Simulation summary

r2SCAN gives Ta48Ti31Ni21 metallic glass (remark: a learned potential made the glass) a mass density of 11.582 g cm⁻³, a mean coordination of 12.54, a mean bond distance of 2.864 Å and a formation energy per atom (E_form) of -0.007 eV/atom.

r²SCAN+rVV10 predicts that amorphous Zr67Lu33 oxynitride with 50% N (remark: a learned potential made the glass; this method failed its lab check; its conductivities tend to be low) has a thermal conductivity at 600 K from Allen-Feldman theory of 0.913 W/(m·K).

r²SCAN+rVV10 predicts that a-Te58S37As5 (remark: a learned potential made the glass) has a static dielectric constant κ of 27.3.

r²SCAN+rVV10 gives amorphous Sn53Zn30In17 oxide (remark: a learned potential made the glass) a 300 K min. thermal conductivity (Cahill-Pohl) of 0.93 W/(m·K), a high-temperature minimum thermal conductivity (Cahill model) of 1.0 W/(m·K), a P-wave velocity VP of 5.08 km/s and a shear wave velocity of 2.55 km/s.

r²SCAN+rVV10 gives amorphous Zr61Sr39 oxide (remark: a learned potential made the glass) a specific heat capacity in the harmonic approximation at 500 K of 0.514 kJ/(kg K) and a specific heat capacity in the harmonic approximation at 600 K of 0.528 kJ/(kg K).

r²SCAN+rVV10 gives a-SiO2-Al2O3 (molar ratio 79.5:20.5) (remark: a learned potential made the glass) a mass density of 2.376 g cm⁻³, a modulus of elasticity in tension of 80.783 GPa, a mean cationic coordination number ⟨CN⟩ of 4.009, a mean bond distance of 1.667 Å and a formation energy per atom (E_form) of -2.992 eV/atom.

HSE06 predicts that a-MgO-SiO2-Al2O3 (molar ratio 58.8:34.2:7) (remark: a learned potential made the glass) has a theoretical bandgap energy with band tails included of 5.051 eV.

r2SCAN gives W incorporated on the Al site in a-Al25O62.5Si12.5 (averaged over sites, EF = E_VBM, chemical potentials from bcc W and fcc Al) (remark: the same calculation in HSE06 failed its lab check; a learned potential made the glass) an E_form for charge state +2 of 1.57 eV, an E_form for charge state +1 of 3.29 eV, an E_form for charge state 0 of 6.14 eV and an E_form for charge state -1 of 9.74 eV.